Task: estimate the r2SCAN+U result for Ni2 O5 P1 [I41/amd].
Answer: theoretical energy gap E_g in the insulating spin channel 3.56 eV

Q: What does r2SCAN+U give for Ag1 Mn4 O8 [I4/m]?
A: The theoretical energy gap E_g in the insulating spin channel is 2.38 eV.